DFT results

We ran DFT (r2SCAN) on InAlWO6 [P-31c] (+3% biaxial strain in the (0001) plane) and found that its average volume per atom is 11.3 A^3/atom.